DFT results

hybrid DFT (HSE06) run on wurtzite AlN (space group P63mc), Ti on Al's site next to Zr on Al's site, charge +1, spin 1/2, about Cs symmetry, nucleus: Ti with 4 N at 1.94 to 2.07 Å, part of the defect and with the most spin (remark: transition-metal guests' couplings missed their lab check; the orbital term is left out, and may be large) finished: axial component of the ⁴⁷Ti hyperfine tensor, (A∥ − a_iso)/2 = 14.3 MHz
PBE0-D3(BJ)/SMD//B3LYP-D4 with 12 explicit outer waters run on the aqueous equilibrium [Pt(OH)4(H2O)2] + C3H4O4 ⇌ [Pt(C3H2O4)(OH)2(H2O)2] + 2 H2O, ligand, in any protonation state: malonate (remark: not checked against measurements, and ωB97M-V/SMD's mean absolute error on binding constants is 2.5 log units) finished: log K at 25 °C = 9.6
r²SCAN+rVV10 run on pristine (111) facet of bixbyite-phase In2O3, etch step CF3I(g) → CF3 (on 1 O) + I (on 3 In) (CF3I breaking its C-I bond), 1.78 nm² supercell (remark: not checked against measurements) finished: E_act (adsorbed reactants → TS) = 1.31 eV, ΔE‡ measured from the separated reactants = 0.45 eV, activation energy of the reverse reaction = 4.16 eV, overall activation energy (maximum energy increase from any state to any subsequent state) = 1.31 eV
RPBE run on cubic Ni (space group Fm-3m, no. 225), under uniaxial tension along [100], all other stress components relaxed (remark: the same calculation in PBEsol missed its lab check; in PBEsol an instability sets in before the peak) finished: ideal tensile strength (ITS, first local maximum in true stress) = 32.7 GPa
r²SCAN+rVV10 run on w-Al0.67Sc0.33N(0001) capacitor (Mo(110) electrodes, shorted, V = 0), 8 cation planes thick, ordered alloy with zigzag chains of the rarer cation, bcc Mo strained to fit the film, single domain, with Ga in place of all the outermost cations at its top interface, polarized away from the top interface, planes counted from the interface that the polarization points away from (remark: not checked against measurements; an interface reacted) finished: cation ⟨q_Bader⟩ in cation layer 7 = 2.23 e, cation ⟨q_Bader⟩ in cation layer 8 = 2.04 e
LAK on r²SCAN geometries run on a-Ga-Zn-O (cation ratio Ga:Zn = 1:1), O atom (bonded to 1 Ga and 2 Zn; 2.56 Å from the defect) at an O vacancy (charge +2; the missing O was bonded to 2 Ga and 1 Zn; nearest metals Zn at 1.5 Å, Ga at 2.1 Å, Ga at 2.9 Å, Zn at 3.1 Å and Ga at 3.3 Å) (remark: such values missed their lab check; a learned potential made the glass; includes a lasting rearrangement of the glass) finished: nuclear quadrupole coupling constant C_Q of ¹⁷O = 3.42 MHz
PBEsol on HSE06 geometries run on amorphous Al2O3 on amorphous InGaZn4O7, In on Al's site (charge 0; 0.9 Å into the amorphous Al2O3 from the interface; nearest its centre are In at 0.0 Å, O at 2.0 Å and O at 2.0 Å) in a stack (remark: atoms' shifts narrowly missed their lab check; one small model of the interface) finished: initial-state O 1s XPS shift produced by the defect at a single atomic site 3.5 Å from its center = -0.18 eV, initial-state Al 2p XPS shift produced by the defect at a single atomic site 3.6 Å from its center = -0.08 eV
collision-limit rate theory on r²SCAN-D4//ωB97X-D3(BJ) run on Mo(OH)3Cl + H2O → Mo(OH)4 + HCl (gas-phase protonolysis) (remark: the same calculation in ωB97M-V missed its lab check on rates; no saddle was found, and the real rate may be far lower) finished: log10 of an upper bound on the high-pressure-limit rate coefficient in cm³ molecule⁻¹ s⁻¹ at 100 °C = -18.8, log10 of an upper bound on the high-pressure-limit rate coefficient in cm³ molecule⁻¹ s⁻¹ at 200 °C = -16.7, log10 of an upper bound on the high-pressure-limit rate coefficient in cm³ molecule⁻¹ s⁻¹ at 300 °C = -15.2, log10 of an upper bound on the high-pressure-limit rate coefficient in cm³ molecule⁻¹ s⁻¹ at 400 °C = -14.2
LAK with a full core hole on r²SCAN geometries run on a-In-Ga-O (cation ratio In:Ga = 1:5), O atom (neighbours Ga at 1.91 Å (which has 5 O), Ga at 2.02 Å (5 O), In at 2.05 Å (6 O), In at 2.23 Å (6 O)), quenched sample no. 3, free of defects, convolved with a 1 eV broadening function, energies calibrated on the observed peak of ZnO (remark: not checked against measurements; a learned potential made the glass) finished: O K-edge absorption cross section at the 1st of 3 peaks = 1.00 Mb, σ_abs at O K-edge peak 2 of 3 = 0.70 Mb, peak absorption cross section σ_peak at the oxygen K edge (3rd peak out of 3) = 0.84 Mb
LDA on r²SCAN+rVV10 geometries run on a shorted capacitor of monoclinic (P21/c) ZrO2 (001) between O-ended RuO2(100) electrodes, 8 cation planes thick, clamped to the polar phase's lattice, twofold axis a along the polar phase's long axis, rutile RuO2 strained to fit the film, abrupt single-domain model (remark: not checked against measurements; an electrode reconstructed; an energy is sensitive to spin; an electrode reconstructed in the reference capacitor; the film didn't stay polar in the reference capacitor) finished: energy relative to the same capacitor with a film that started polar = 33 meV per formula unit
HSE06 ΔSCF on r²SCAN+rVV10 geometries run on clean (100)-oriented MgO surface, Mo atom (bonded to 6 C) of intact adsorbed Mo(CO)6, adsorbate coverage of 0.71 per nm² (remark: not checked against measurements; a bond of the surface opens; less sure for a transition metal in a compound) finished: core-level Mo 3d5/2 binding-energy shift relative to Mo bonded to 6 C in gaseous hexacarbonylmolybdenum = -2.11 eV
DFT (r2SCAN) run on WSi2 (space group I4/mmm), Hf migration by the vacancy mechanism, on W's site, paired with a vacancy of W finished: Bader charge on Hf in the most stable configuration = 1.21 e, magnetic moment of the hafnium atom in the minimum-energy configuration = 0 μ_B, defect relaxation volume in the ground state = 3.4 Å³, shortest Hf–Si interatomic distance in the most stable configuration = 2.63 angstrom, shortest Hf–W interatomic distance in the most stable configuration = 3.22 angstrom
r²SCAN+rVV10 run on hydroxylated (101) face of α-cristobalite SiO2 with 4.9 OH nm⁻² present as single silanols, loss peak (mostly the antisymmetric deformation of CH3 bonded to Si) in the infrared difference spectrum (after less before, reacting groups only, field normal to the surface, 20 cm-1 line width) of the step O-SiMe3* + MoO2Cl2 → O-MoO2Cl* + SiMe3Cl (earlier: SiMe3(NMe2) binds at O-H and loses NMe2 as HNMe2), 1.6 nm² supercell (remark: such values missed their lab check in r2SCAN+rVV10; the product may have lower forms) finished: vibrational frequency in the harmonic approximation = 1464 cm-1
DFT (r2SCAN) run on a-In-Ga-O (cation ratio In:Ga = 1:1), Ga atom (bonded to 4 O at 1.84 to 1.89 Å), defect-free, melt-quenched sample 6 (remark: such values missed their lab check; a learned potential made the glass) finished: ⁷¹Ga quadrupole coupling constant (C_Q) = 17.5 MHz, EFG tensor asymmetry = 0.50
TASK run on As on Ga's site with added H near the interface of Al2O3 on cation-terminated In0.5Ga0.5As(001), 9.3 Å into the In0.5Ga0.5As from interface 2, the lower cation-terminated (001) face of In0.5Ga0.5As against Al2O3 (remark: one site in one model; shallow levels aren't counted; the passivant doesn't stay bonded at the defect) finished: stable charge state q at E_F = E_V (In0.5Ga0.5As) = 1 e, stable defect charge state at E_F = E_C of In0.5Ga0.5As = -1 e
r²SCAN+rVV10 run on a free-standing (001) film of 6 cation layers cut from tetragonal (P42/nmc) Hf0.5Zr0.5O2, indexed on a 3.6 × 3.6 × 5.2 Å cell, Hf and Zr in alternate planes, with 4 H2O taken up on each face per 26 Å² cell (remark: not checked against measurements; it may have no barrier to the lower form; only metastable) finished: energy with respect to the bulk monoclinic (P21/c) phase and isolated H2O at 0 K = -145.8 meV per cation, ΔE above the lowest-energy configuration found for the same film = 91 meV per cation
HSE06 + transition-state theory with a kT/h prefactor run on SiO2 on Si(001) (model 3), Si dangling bond (backed by three Si, a centre of the Pb family) near the interface, 0.9 Å into the Si from interface 1, total charge 0, reaction: Si-F → bare Si + F in a nearby bond (remark: one path at one site in one model; more than one step, with one saddle converged; a lower spin state wasn't relaxed; not checked against measurements) finished: log10 k_forward (s⁻¹) at 125 °C = -26.3, log10 k_forward (s⁻¹) at 400 °C = -10.1, log10(reverse rate / 1 s⁻¹) at 125 °C = -3.8, log10(reverse rate / 1 s⁻¹) at 400 °C = 3.3
PBE0-D3(BJ)//ωB97X-D3(BJ) run on the gas-phase ligand exchange SiH(N(CH3)2)3 + SiH2Cl2 → SiCl(N(CH3)2)3 + SiH3Cl (remark: not checked against measurements) finished: ΔH of reaction at 298 K = -25.0 kJ/mol
RPBE on r²SCAN geometries run on interstitially incorporated Pt in amorphous Ru50Zr50, seeded in the largest open-volume sites and relaxed, site-averaged (remark: not checked against measurements; a learned potential made the glass) finished: formation energy in the Pt-rich limit (bulk Pt reference) = -1.35 eV, E_sol at the TS of the minimum-barrier hop (vs. bulk Pt) = -0.22 eV
PBEsol on r²SCAN geometries run on interstitially incorporated B in amorphous Mo2C, seeded in the largest open-volume sites and relaxed, site-averaged (remark: the same calculation in r2SCAN missed its lab check; a learned potential made the glass; single hops understate the barrier to diffusion) finished: lowest single-hop migration barrier = 0.80 eV, E_sol at the TS of the minimum-barrier hop (vs. bulk B) = 0.57 eV
r²SCAN with HSE06 band edges run on Aurivillius-phase SrBi2Ta2O9 (space group Cmc21), interstitial Mn (remark: a lower state may be missing; less sure for a partly filled d or f shell; the carriers may be the host's own; a charge may not be stable; the host's gap is unsure) finished: (5+/6+) thermodynamic transition level above the valence band edge = 0.71 eV, (5+/6+) thermodynamic transition level below the conduction band edge = 3.05 eV
RPBE//rev-vdW-DF2 run on the reaction CH3CH2OH* → CH3CH2O* + H* on Ru(0001) precovered with 1.9 (MeCp) per nm², 1.59 nm² cell (remark: the clean surface's cell may differ in width) finished: coverage-induced shift of the transition-state energy from its clean-surface value, both relative to the gas phase = 0.04 eV
LDA on PBEsol geometries run on hexagonal Ti5Si3 (space group P6_3/mcm, no. 193), randomly distributed Ti vacancies, 6.2 per 100 lattice sites, i.e. 10% of the Ti sublattice, ferromagnetic initialization (remark: relaxed without spin) finished: Fermi-level DOS per atom = 0.64 states/(eV atom)
DFT (r2SCAN) run on substitutional Cu on Si sites at the MoSi2(110)/TaN(0001) interface (tetragonal MoSi2, Ta-terminated WC-type TaN), A = 0.71 nm² per solute, coincidence lattice of 4:9 surface meshes, azimuthal rotation 0.1°, TaN strained by 2.8% and 2.5% (remark: this method missed its lab check; an idealized interface, with no sites tried inside the TaN; the host has moments that may be an artifact; the conductor would break within itself first) finished: solute-induced change in the work of separation per solute atom in the Rice-Wang model, solute on the TaN side after fracture (negative = embrittling) = 0.65 eV, ΔW_sep/A, solute on the TaN fracture surface = 0.15 J m-2